HSE06 predicts that lanthanum-doped monoclinic ZrO2, S.G. P21/c, 6.25% cation-site doping, O-site vacancies 1.56% compensating and 3.12% uncompensated (no applied stress, one SQS realization with cell contents Zr30La2O61) (remark: not checked against measurements) has a calculated band gap (counting any defect levels) of 1.28 eV.

LDA gives layered hexagonal (held flat) Zn0.67Mg0.33O with uncompensated vacancies on 2.08% of the O sites (no applied stress, one SQS realization with cell contents Zn32Mg16O47) (remark: the same calculation in HSE06 missed its lab check) a calculated band gap (counting any defect levels) of 1.35 eV.